interstitial oxygen close to the interface of a-Al2O3 on 1L MoS2, 0.4 Å into the monolayer MoS2 from interface 1, bonded to 1 S at charge 0, bonded to 2 Al + 1 H at charge -2 / HSE06+D3(BJ) (remark: one site in one model; a metastable level; the defect moves or rebonds away from this site; its depth differs with its charge; this method missed its lab check) / energy separation from the monolayer MoS2 VBM up to the (-1/-2) transition level 1.37 eV / (-1/-2) transition level below the conduction band minimum of monolayer MoS2 0.75 eV / Fermi level above the amorphous Al2O3 VBM at which charge states -1 and -2 have equal formation energy 1.90 eV / CTL (-1/-2) depth below the a-Al2O3 CBM 3.53 eV